DFT results

formula, symmetry, case, functional, result
α-quartz silicon(IV) oxide, -, "B-B pair (B_Si–B_Si), C1-symmetric defect with net charge -1", HSE06 at r2SCAN's lattice, "avg. B–O separation (3 O neighbours, B of the defect nearer to its closest O) 1.432 Å; average B–O bond length (3 bonds) for the defect B atom farther from its nearest O 1.435 Å"
tetragonal HfSiO4 (hafnium(IV) silicate), I41/amd, "F-B pair (F_O–B_Si), Cs geometry, charge q = 0", RPBE at r2SCAN's lattice, mean separation of the defect's boron atom from 3 neighbouring oxygen atoms 1.400 Å; length of the shortest F–Hf bond at the defect center 2.093 Å